Simulation summary

Calculations on rhombohedral lutetium aluminum boride LuAl23B48 (space group R-3m, #166) (element: Lu) with r²SCAN, harmonic yield a root-mean-square displacement of Lu along one axis at 298 K by r2SCAN of 0.053 Å.